First-principles data

Cd2MoO7Si [Cm], ε = -3% along [010], all other strain components zero by DFT-PBEsol (remark: doubtful) -> strain energy per atom 4.665 meV atom⁻¹
beta-tin Si [I41/amd], +1.2% uniaxial strain along [110] by PET-OMAD-S (machine-learned potential) -> strain energy per atom 1.005 meV atom⁻¹, uniaxial stress (tension positive) 1.811 GPa
In4PAs2Sb [Pm], +1.5% biaxial strain in the (001) plane by MACE-MPA-0 (machine-learned potential) -> strain energy per atom 4.044 meV atom⁻¹, mean in-plane stress (negative in compression) 1.398 GPa
HfTaC2 [Pm], +4.5% shear strain between [001] and [010] by PET-MAD-S 1.6 (machine-learned potential) -> strain energy per atom 14.68 meV atom⁻¹, shear stress 9.028 GPa
B6N5P [Cm], +1% biaxial strain in the (010) plane by MACE-MPA-0 (machine-learned potential) -> strain energy per atom 2.883 meV atom⁻¹, mean in-plane stress (negative in compression) 6.578 GPa
Se4SnZr, two-dimensional (2D) nanosheet, under an in-plane biaxial strain of +0.75% by PET-MAD-S 1.6 (machine-learned potential) -> strain energy per atom 1.128 meV atom⁻¹, average in-plane stress (tensile positive) 0.557 N/m
alpha-GeTe [R3m], biaxial ε_∥ = -0.8%, (11-20) plane by DFT-PBEsol -> strain energy per atom 1.065 meV atom⁻¹, mean in-plane stress (negative in compression) -0.832 GPa
AlGa6N7 [C2/m], biaxial ε_∥ = +1%, (100) plane by DFT-PBE -> strain energy per atom 2.100 meV atom⁻¹, mean in-plane stress (negative in compression) 3.448 GPa